Calculated properties

Compound & Symmetry & System & Functional & Remark & Result \\
\hline
corundum (Al$_2$O$_3$) & - & Hf$_{Al}$–v$_{Al}$ center, charge -3, spin 1/2, about C1 symmetry, nucleus: O with 3 Al at 1.81 to 1.93 Å and 1 Hf at 2.15 Å, 2.15 Å from the atom with the most spin & HSE06 & - & isotropic ¹⁷O HFCC 2.91 MHz; anisotropic part b of the ¹⁷O hyperfine interaction (A∥ = a$_{iso}$ + 2b) -4.00 MHz; ¹⁷O quadrupolar coupling constant C$_Q$ 1.97 MHz; asymmetry parameter of the electric-field-gradient (EFG) tensor 0.45; N↑ − N↓ in the atom's Voronoi cell 0.056 electrons; integrated p spin density inside the atomic PAW sphere 0.006 electrons \\
m-HfO$_2$ & - & Sc$_{Hf}$–H$_{i}$ center, charge +1, spin 1/2, about C1 symmetry, nucleus: O with 3 Hf at 2.05 to 2.13 Å, 2.72 Å from the atom with the most spin & HSE06 & - & isotropic ¹⁷O HFCC -4.96 MHz; anisotropic part b of the ¹⁷O hyperfine interaction (A∥ = a$_{iso}$ + 2b) -6.90 MHz; ¹⁷O quadrupolar coupling constant C$_Q$ 0.67 MHz; asymmetry parameter of the electric-field-gradient (EFG) tensor 0.83; N↑ − N↓ in the atom's Voronoi cell 0.038 electrons; local s-channel spin population (PAW-sphere projection) 0.001 electrons \\
monoclinic ZrO2 & P21/c & Rh on Zr's site, charge +2, spin 3/2, about C1 symmetry, nucleus: O with 1 Rh at 1.83 Å and 2 Zr at 2.29 to 2.56 Å, 1.83 Å from the atom with the most spin & PBEsol on HSE06 geometries & a lower, rearranged state exists & isotropic ¹⁷O HFCC -8.39 MHz; anisotropic part b of the ¹⁷O hyperfine interaction (A∥ = a$_{iso}$ + 2b) 14.0 MHz; ¹⁷O quadrupolar coupling constant C$_Q$ -3.14 MHz; N↑ − N↓ in the atom's Voronoi cell 0.547 electrons \\